According to PBEsol, tetragonal HfMn2Ni9 (P4/mmm, No. 123) has a net magnetic moment μ of 0.73 μB/atom.
At the HSE06+D3 level, TiSHBr (R3m) shows a theoretical density of 4.289 g cm⁻³, a mean nearest-neighbor separation of 2.215 angstrom, a unit cell dimension a of 3.308 angstrom, a cell length c of 19.71 angstrom and an average Br-site bond length (6 nearest neighbors) of 2.631 angstrom.
At the PET-MAD-S 1.6 (machine-learned potential) level, tetragonal CuGaBr4 (I-4, No. 82) (remark: without LO-TO splitting) shows a highest optical phonon frequency at Γ of 260 cm⁻¹.
At the HSE06+D3(BJ) level, 6R-TaSe2 (R3m, No. 160) shows a density of states within about 0.2 eV of the Fermi energy of 0.482 states/eV per atom.
According to HSE06, rhombohedral Mn2S3 (R-3c, No. 167) (at 3 GPa) has a maximum local spin moment of 3.386 Bohr magnetons.
At the LDA level, Nb2Pt (I4/mcm) shows an atomic volume of 16.9 Å3/atom.
According to PET-OMat-S (machine-learned potential), Fe5Pb (P-3m1) has an atomic volume of 13.7 Å3/atom.
At the PBEsol level, Co2Ag3Al2 (C2/m) (-2.4% biaxial strain in the (001) plane) shows a density of states within about 0.2 eV of the Fermi energy of 0.671 states/eV per atom, a ΔE vs. the undeformed cell of 6.061 meV atom⁻¹ and a direction-averaged in-plane stress σip (positive for tension) of -3.012 GPa.
At the SevenNet-l3i5 (machine-learned potential) level, cubic Ca6Ga2O (Fm-3m, No. 225) shows a heat of formation of -0.84 eV/atom.
At the HSE06@PBE level, Mg2CdZnO4 (Pm) (+1.6% uniaxial strain along [100], other dimensions held) shows a theoretical Eg^dir of 2.912 eV.
According to OFR2, triclinic ReWCr10 (P-1, No. 2) has a density of states within about 0.4 eV of the Fermi energy of 0.842 states/eV per atom.
At the HSE06+D3(BJ) level, C8H18N2Te4 (C2/m) shows an average electron effective mass of 0.96 m_0.
According to PBEsol, hexagonal LaFe2Ge (P63/mmc, No. 194) has a heat of formation of -0.27 eV/atom.
At the rev-vdW-DF2 level, trigonal Hf2SnSSe5 (P3m1, No. 156) (+2% equibiaxial strain in (0001)) shows an average electron effective mass of 0.47 m_0.
At the PET-OMAD-S+D3(BJ) (machine-learned potential) level, orthorhombic YScInN3 (Imm2, No. 44) shows a bulk modulus B0 of 185 GPa.
According to v2-sregTM, tetragonal CoNi2Ge (P4/mmm, No. 123) (constrained to the CoNi2Sn lattice) has a density of states within about 0.2 eV of the Fermi energy of 0.530 states/eV per atom, a mean carrier speed at the Fermi energy of 1.870 10⁵ m/s, a DOS spin polarization near EF of -50.58 % and a maximum local spin moment of 0.989 Bohr magnetons.
According to rev-vdW-DF2, orthorhombic Sb2Se3 (under +1.5% shear between [001] and [010]) has a theoretical Eg^dir of 0.786 eV. Experimentally, unstrained Sb2Se3 (orthorhombic, Pnma) has a smallest direct gap of 1.17 eV (298 K).
According to PET-OMAD-S (machine-learned potential), YSc2In2N5 (R3m) has an atomic volume of 12.3 Å3/atom.
According to r²SCAN, rhombohedral In7PAs4Sb2 (R3m, No. 160) (+1.5% equibiaxial strain in (10-10)) has a lattice strain Δd/d0 of the (10-10) planes of -1.155 %.
At the HSE06 level, tetragonal NbRu4Al3 (I41/amd, No. 141) shows a theoretical energy band gap of 0.00 eV.
At the PBEsol level, trigonal Li2MoF6 (P312, No. 149) (-1.5% equibiaxial strain in (0001)) shows a density of states within about 0.2 eV of the Fermi energy of 0.862 states/eV per atom, a DOS spin polarization near EF of 100 %, a maximum local spin moment of 1.676 Bohr magnetons, a ΔE vs. the undeformed cell of 2.022 meV atom⁻¹ and a direction-averaged in-plane stress σip (positive for tension) of -1.412 GPa.
At the WC level, Cd4ZnS4Te (Imm2) shows a theoretical energy band gap of 0.47 eV.
According to HSEsol, D03-ordered Fe3Al (uniaxial strain ε = +1.5% along [110]) has a theoretical energy band gap of 0.00 eV. In experiments on unstrained Fe3Al (Fm-3m), the band gap is 0 eV (metallic, no gap).
At the LDA level, monoclinic MnN2Se2 (C2/m, No. 12) (↑↑↓ spin order) (remark: doubtful) shows an energy difference ΔE with respect to the FM-initialised solution of 6.109 meV per Mn atom.